Simulation summary

crystal	case	theory	remark	result
glassy Y2Si2O7	reaction Si-O + NH3 → Si-NH2 + H-O of one molecule with one Si-O bond, at one 1.65 Å bond picked for a low product, with the attacked Si bonded to 4 O, and the leaving O to 1 Si and 2 Y at angles of 92° and 122° to the bond, at the transition state	r2SCAN+rVV10	a learned potential made the glass; other bonds change too	Si···O separation of the attacked centre and the leaving atom 2.08 Å; Si(attacked)–N(molecule) distance 1.84 Å; N(molecule)–H(transferred) distance 1.04 Å; distance of the transferred hydrogen atom from the leaving oxygen atom 1.67 Å
methylated silica glass (SiCOH) with three Si atoms per methyl group (simulation cell Si30C10O55H30)	reaction Si-O + CH3OH → Si-OCH3 + H-O of one molecule with one Si-O bond, at one 1.63 Å bond picked for a low transition state, with the attacked Si bonded to 4 O, and the leaving O to 2 Si at an angle of 126° to the bond, with the molecule beside it, before it reacts	r2SCAN+rVV10	the glass is a bond-switching model	Si···O separation of the attacked centre and the leaving atom 1.63 Å; Si(attacked)–O(molecule) distance 5.62 Å; O(molecule)–H(transferred) distance 0.97 Å; distance of the transferred hydrogen atom from the leaving oxygen atom 5.92 Å